Simulation summary

- SnIn₃Pd₁₂ (No. 123), Ga-for-In substitution (site 1 of 2), 1 in 6: r²SCAN+D3(BJ)-ATM D(E) averaged from about 0.4 eV below to about 0.4 eV above EF 0.661 states/eV per atom
- ZnNiCoZr (No. 216), neutral Co-on-Ni antisite defect, 32-atom cell: HSE06 (remark: doubtful: the cells may be in different spin or electronic states, so their differences needn't come from the stated change) D(E) averaged from about 0.4 eV below to about 0.4 eV above EF 0.360 states/eV per atom, net spin magnetic moment per cell 7.272 μ_B
- Mn₂LaBSi₂ (No. 123), neutral La-site vacancy, 24-atom cell: PBEsol D(E) averaged from about 0.4 eV below to about 0.4 eV above EF 0.555 states/eV per atom, electron spin polarization in an energy window around EF -26.14 %, net spin magnetic moment per cell 5.311 μ_B, largest atomic spin magnetic moment 0.728 μ_B
- WC-type vanadium nitride (No. 187): PBEsol D(E) averaged from about 0.4 eV below to about 0.4 eV above EF 0.239 states/eV per atom
- RuMgCa₂O₆ (No. 12), neutral Mg-on-Ru antisite defect, 40-atom cell: PBEsol D(E) averaged from about 0.4 eV below to about 0.4 eV above EF 0.415 states/eV per atom, electron spin polarization in an energy window around EF 18.51 %, net spin magnetic moment per cell 1.599 μ_B, largest atomic spin magnetic moment 0.342 μ_B
- MgScHfFe (P4mm), neutral Mg vacancy, 32-atom cell: HSE06 D(E) averaged from about 0.4 eV below to about 0.4 eV above EF 0.440 states/eV per atom, electron spin polarization in an energy window around EF 16.10 %, net spin magnetic moment per cell 6.591 μ_B, largest atomic spin magnetic moment 1.891 μ_B
- PbMo₃Nb₃Si (No. 146): HSE12 D(E) averaged from about 0.4 eV below to about 0.4 eV above EF 0.311 states/eV per atom
- AlNiRuNb (No. 216), Au-for-Ru substitution, 1 in 8: r2SCAN D(E) averaged from about 0.4 eV below to about 0.4 eV above EF 0.839 states/eV per atom
- Pt₆Y₂Si (No. 166): PBEsol D(E) averaged from about 0.4 eV below to about 0.4 eV above EF 0.346 states/eV per atom
- GaAuCr₄C₂ (No. 187), B-for-C substitution, 1 in 8: r²SCAN+rVV10 (remark: doubtful: the cells may be in different spin or electronic states, so their differences needn't come from the stated change) D(E) averaged from about 0.4 eV below to about 0.4 eV above EF 0.684 states/eV per atom
- Al₅InSc₆ (No. 71), neutral In-on-Al antisite defect (site 1 of 3), 24-atom cell: PBEsol D(E) averaged from about 0.4 eV below to about 0.4 eV above EF 0.561 states/eV per atom
- Ag2InNiF8 (P2/m), neutral F vacancy (next to 1 In), 24-atom cell: r²SCAN+rVV10 D(E) averaged from about 0.4 eV below to about 0.4 eV above EF 0.250 states/eV per atom, electron spin polarization in an energy window around EF 20.78 %, net spin magnetic moment per cell 3 μ_B, largest atomic spin magnetic moment 1.669 μ_B
- Ga₂Ta₄N (No. 55), neutral Ta-site vacancy (15-fold site), 28-atom cell: HISS D(E) averaged from about 0.4 eV below to about 0.4 eV above EF 0.278 states/eV per atom
- Zn₆Au₆Ca (No. 191): r²SCAN+SOC D(E) averaged from about 0.4 eV below to about 0.4 eV above EF 0.320 states/eV per atom
- FePt6Ni5 (Cmmm): PBEsol D(E) averaged from about 0.4 eV below to about 0.4 eV above EF 1.274 states/eV per atom, electron spin polarization in an energy window around EF -28.17 %, largest atomic spin magnetic moment 3.054 μ_B
- ZnCu₄Ca₂Ge₃ (No. 115): r2SCAN D(E) averaged from about 0.4 eV below to about 0.4 eV above EF 0.381 states/eV per atom
- Zr2Ti5N7 (I4/mmm): PBEsol D(E) averaged from about 0.4 eV below to about 0.4 eV above EF 0.393 states/eV per atom
- CuPd₂Fe (No. 123): r2SCAN D(E) averaged from about 0.4 eV below to about 0.4 eV above EF 0.578 states/eV per atom, electron spin polarization in an energy window around EF -56.26 %, largest atomic spin magnetic moment 3.366 μ_B
- NiCo₂Ta (No. 123), neutral Ta-site vacancy, 32-atom cell: PBEsol D(E) averaged from about 0.4 eV below to about 0.4 eV above EF 0.955 states/eV per atom, electron spin polarization in an energy window around EF -40.60 %, net spin magnetic moment per cell 10.53 μ_B, largest atomic spin magnetic moment 0.864 μ_B
- CuPd₇ (No. 225), Zn-for-Cu substitution, 1 in 4: HSE06 (remark: doubtful) D(E) averaged from about 0.4 eV below to about 0.4 eV above EF 0.951 states/eV per atom
- Au3Zn (R-3m), Pt substituting for Au (next to 9 Au and 3 Zn), 16.7% Pt: r²SCAN+SOC D(E) averaged from about 0.4 eV below to about 0.4 eV above EF 0.325 states/eV per atom
- BiGa₄Au₃Sr₂ (No. 115), neutral Au-site vacancy (8-fold site), 30-atom cell: r²SCAN+D4 D(E) averaged from about 0.4 eV below to about 0.4 eV above EF 0.337 states/eV per atom
- Nb₂ZrSi₂C₅ (No. 156): HLE17 D(E) averaged from about 0.4 eV below to about 0.4 eV above EF 0.329 states/eV per atom
- Pd₂LaMg₁₀ (No. 2): r2SCAN D(E) averaged from about 0.4 eV below to about 0.4 eV above EF 0.490 states/eV per atom
- CaY2Te3 (P-3m1), neutral Te vacancy (next to 6 Y), 24-atom cell: MS0 D(E) averaged from about 0.4 eV below to about 0.4 eV above EF 0.481 states/eV per atom
- Sn₄Si₄C₅Ge₃ (No. 1): HSE12s (remark: doubtful) D(E) averaged from about 0.4 eV below to about 0.4 eV above EF 0.079 states/eV per atom
- full-Heusler AlFeCo₂, Li-for-Co substitution, 6.25% Li: PBEsol D(E) averaged from about 0.4 eV below to about 0.4 eV above EF 0.471 states/eV per atom, electron spin polarization in an energy window around EF -10.27 %, net spin magnetic moment per cell 37.7 μ_B, largest atomic spin magnetic moment 2.681 μ_B
- CuSrO₂ (No. 63): LDA D(E) averaged from about 0.4 eV below to about 0.4 eV above EF 0.177 states/eV per atom
- Ga₇CuBa₂ (No. 21), Zn-for-Ga substitution (site 1 of 5), 1 in 21: r2SCAN D(E) averaged from about 0.4 eV below to about 0.4 eV above EF 0.359 states/eV per atom
- AlCo₂Si₂ (No. 164), Ga-for-Co substitution, 1 in 12: BLYP D(E) averaged from about 0.4 eV below to about 0.4 eV above EF 0.245 states/eV per atom
- BiSnAuAg₄Sb (No. 24): r²SCAN+rVV10 D(E) averaged from about 0.4 eV below to about 0.4 eV above EF 0.337 states/eV per atom
- CaMg2Zn9 (C2/m), Hg substituting for Zn (site 2 of 3), 1 in 27: PBEsol D(E) averaged from about 0.4 eV below to about 0.4 eV above EF 0.283 states/eV per atom